| compound | system | theory | minimum N-Ru distance between adsorbate N and surface Ru [Å] |
|---|---|---|---|
| 1,2,4-triazole adsorbed on Ru(0001), with a quarter layer of O in hcp hollows (2×2) | coverage 0.99 per nm², intact | rev-vdW-DF2 | 2.15 |